When ordered Mg0.25Zn0.75CN2 (C2) is calculated with r²SCAN, the energy of mixing from ZnCN2 and MgCN2 in the I-42d structure is 1.113 meV/atom.